GGA-PBEsol run on Hf1 Mo1 O5 (space group I4mm) finished: unit-cell edge length a = 5.258 Å, lattice parameter c = 9.646 Å, density = 4.414 g cm⁻³, average nearest-neighbor distance ⟨dNN⟩ = 1.854 Å, shortest bond length from Hf to its first coordination sphere = 1.981 Å, longest Hf–neighbour distance in the first coordination sphere = 2.013 Å
GGA-PBEsol run on CoNi4Cu5 (space group P-6m2), at 5 GPa finished: unit-cell edge length a = 2.446 Å, lattice parameter c = 20.37 Å, density = 9.614 g cm⁻³, average nearest-neighbor distance ⟨dNN⟩ = 2.446 Å, shortest bond length from Co to its first coordination sphere = 2.446 Å, longest Co–neighbour distance in the first coordination sphere = 2.495 Å